Computed values

| Formula | Symmetry | System | Theory | DOS near EF (about ±0.4 eV) [states/eV per atom] |
|---|---|---|---|---|
| cubic V6RhGa | Pm-3 | gold substitutional on rhodium (Au_Rh), on 1 of 4 sublattice sites | DFT (LDA) | 1.208 |
| monoclinic Ge7Si3C4 | Cm | neutral germanium monovacancy (VGe) (site 5 of 7), 42 atoms per supercell | DFT-r2SCAN | 0.156 |